α-quartz SiO₂, P_Si-Zr_Si pair, C1 geometry, q = +1 by HSE06 at r2SCAN's lattice → ⟨d(P–O)⟩ over 4 O neighbors of the defect P 1.527 angstrom
InGaZnO₄ with an amorphous structure, O atom (neighbours Ga at 1.85 Å (which has 4 O), Ga at 1.86 Å (4 O), In at 2.13 Å (4 O); 2.95 Å from the defect) at an O vacancy (charge 0; the missing O was bonded to 3 In and 1 Ga; nearest metals In at 1.5 Å, In at 2.1 Å, Ga at 2.5 Å, In at 2.8 Å and Ga at 3.5 Å) by r2SCAN with a full core hole (remark: such values missed their lab check; a learned potential made the glass) → chemical shift of the O K absorption edge onset vs. the same atom with the defect absent 0.27 eV, O K-edge NEXAFS centroid shift referenced to the same atom without the defect 0.21 eV
bare monoclinic HfO2(-111), C atom (in C4H10N; bonded to N and 3 C) of reacted SiH2(NHtBu)2 (split into C4H12NSi (on Hf and O) and C4H10N (on Hf)), coverage 0.76 per nm² by PBEsol ΔSCF on r2SCAN+rVV10 geometries (remark: its lab check passed, but had no case like this; other products may be lower) → C 1s core-electron binding energy (CEBE) from the adsorbate-free substrate's vacuum level on a scale anchored to one measured line 290.99 eV
Ru(CH₂CHCHCH₂)(CO)₃* + O* → Ru(CO)₃* + CH₂CHCHCH₂O* on Ru(0001) by optB88-vdW//rev-vdW-DF2 (remark: the same calculation in rev-vdW-DF2 missed its lab check; the saddle is only one stage's, and another may be higher; a much lower path may exist; DFT didn't follow the whole path) → E_TS − E_IS, with the reactants adsorbed separately as the initial state 2.71 eV